When initially bare Ni(111), after adsorbing 14.4 Cl per nm² (0.62 nm² cell) is calculated with r²SCAN+rVV10 (remark: a rebuilt layer, which a real surface needn't reach; from a provisional projection; its electronic state is in doubt), the pre-modification mean ICOHP of the Ni-Ni back bonds that survive, at surface Ni that becomes bonded to 1 added Cl is -1.08 eV and the mean ICOHP of the intact Ni–Ni back bonds after modification, for surface Ni bonded to 1 added Cl is -1.06 eV. We ran r²SCAN+rVV10 on initially bare NiAl(110), after adsorbing 26.0 F per nm² (0.92 nm² cell) (remark: a rebuilt layer, which a real surface needn't reach; from a provisional projection) and found that its average Al-Ni back-bond ICOHP before surface modification (bonds that stay intact, surface Al that receives 2 added F) is -1.35 eV and its final-state average ICOHP of the unbroken back bonds to Ni of surface Al atoms having 2 added F neighbors is -1.58 eV.